Simulation summary

A neutral Rh-on-La antisite in LaRhCuZn (R3m) (32-atom cell) was studied in r2SCAN, where its average outward displacement of the defect's nearest neighbors equals -0.093 Å and its greatest distance moved by any host atom equals 1.261 Å.
Within LDA, Pb5S2SeTe2 (Imm2) (remark: doubtful: the gap is so narrow that the bands may be inverted) is found to have a conduction-band effective mass of 0.13 m_e.
Within PBEsol, Nb3In (110) (P4/mmm) (4.8 Å thick film) is found to have a work function Φ of 4.61 eV.
The (100) surface of CoSi (cobalt monosilicide) (Pnma) (5.3 Å thick film) was studied in HSE06 (remark: doubtful: it includes the strain energy of another functional's geometry), where its surface energy γ equals 2.21 J/m^2.